DFT results

oxygen vacancy near the interface between nitrided SiO₂ and the polar faces of 4H-SiC, 5.6 Å into the amorphous SiO2 from interface 1, the Si face, (0001), of 4H-SiC against nitrided SiO2, total charge 0, reaction: Si-Si + HF → Si-F + H-Si
functional: r²SCAN
remark: one path at one site in one model; may include a change elsewhere in the stack; more than one step, with one saddle converged; only H's modes are counted; not checked against measurements
zero-point correction to the forward barrier (with hydrogen): -0.152 eV
zero-point correction to the forward barrier (with deuterium): -0.107 eV
zero-point correction to the reverse barrier (with hydrogen): -0.104 eV
zero-point correction to the reverse barrier (with deuterium): -0.073 eV
zero-point correction to the reaction energy (with hydrogen): -0.048 eV
zero-point correction to the reaction energy (with deuterium): -0.034 eV

SiO2 on Si(001) (model 2), Si dangling bond (backed by three Si, a centre of the Pb family) near the interface, 1.1 Å into the Si from interface 1, total charge -1, reaction: Si-H → H in one of that atom's back bonds
functional: r²SCAN
remark: one path at one site in one model; a carrier stays in the bands, so the reacting atoms have another charge; only H's modes are counted, with one too many at the saddle; the same calculation in HSE06 missed its lab check
zero-point correction to the forward barrier (with hydrogen): -0.027 eV
zero-point correction to the forward barrier (with deuterium): -0.019 eV
zero-point correction to the reverse barrier (with hydrogen): -0.004 eV
zero-point correction to the reverse barrier (with deuterium): -0.003 eV
zero-point correction to the reaction energy (with hydrogen): -0.023 eV
zero-point correction to the reaction energy (with deuterium): -0.016 eV